DFT results

HSE06+D3(BJ) gives TaSn3SSe7 (P3m1) a cell volume per atom of 23.1 Å³/atom.

HSE gives magnesium cobalt nickel oxide (MgCoNi3O8) (R-3m) ((11-20)-plane biaxial strain: +1.5%) a cell volume per atom of 10.2 Å³/atom.

SevenNet-0 (machine-learned potential) gives AuIn5S4Se4 (P-42m) a cell volume per atom of 27.9 Å³/atom.

r²SCAN predicts that YAgTe2 (P-3m1) has a cell volume per atom of 28.9 Å³/atom.

r²SCAN gives SrCa3Pt2Pd (R-3m) (R-3m order with 25% unlike pairs) a cell volume per atom of 25.0 Å³/atom.

PET-MAD-S 1.6 (machine-learned potential) predicts that InGaAlN3 (I4mm) has a cell volume per atom of 10.9 Å³/atom.

GGA-PBEsol gives the Cr-Pt-Pb compound CrPt6Pb (P4/mmm) a cell volume per atom of 15.7 Å³/atom.

r²SCAN gives Cs2NaAsF6 (Fm-3m) a cell volume per atom of 17.3 Å³/atom.

r²SCAN gives strontium cobalt germanide (Sr2CoGe) (R3m) (-2% [0001] uniaxial strain) a cell volume per atom of 30.3 Å³/atom.

SevenNet-0 (machine-learned potential) gives BaSrScFeO6 (F-43m) (remark: not the ground state) a cell volume per atom of 12.8 Å³/atom.

MACE-MPA-0 (machine-learned potential) predicts that the Ru-Co-Pt-Ni compound Ru5Co3PtNi (P4mm) has a cell volume per atom of 12.9 Å³/atom.

SevenNet-0 (machine-learned potential) gives the Nb-Mn-Co compound NbMn8Co3 (P3m1) a cell volume per atom of 11.3 Å³/atom.